Calculated properties

r²SCAN run on F on O's site in a stack of amorphous HfO2 between TiN(001) electrodes with 5.2 more O per nm², 1.9 Å from the electrode's outer plane at interface 1, at a site bonded to 1 Hf + 1 Ti, 8.6×10¹³ per cm² (remark: one site in one model; not checked against measurements) finished: formation energy with E_F at the electrode Fermi level, relative to F2 and O2 molecules = -1.05 eV